Calculated properties

crystal	system	theory	remark	bond length O-Ga (the shortest at the defect, 64-site cell, one k-point) [Å]	mean distance from O to 3 Ga neighbours (for the defect's O with the longer distance to its nearest Ga, 64-site cell, one k-point) [Å]
GaP	O–O complex (O_P–O_P), q = -2, point group C1	RPBE at r2SCAN's lattice	the cell may be too small	1.885	1.994